A surface N atom (bonded to 3 Al, and to Hf of the adsorbate; 0.2 Å above the adsorbate-free surface's top heavy atom) beside reacted Hf(NEtMe)4 (split into C9H24HfN3 (on Al and N) and C3H8N (on Al)) on bare AlN(10-10) (coverage 0.59 per nm²) was studied in r²SCAN+rVV10 (remark: other products may be lower), where its N-Al bond length (min) equals 1.89 Å, its longest N-Al bond distance equals 1.97 Å and its length of the N-Hf bond to the adsorbed species equals 2.25 Å.